Formula, Space group, Theory, Result
TiSiO4, No. 65, PBEsol+U, calculated electronic band gap 1.4 eV
AlIn5N6, No. 157, DFT (PBE), volume 15 Å3/atom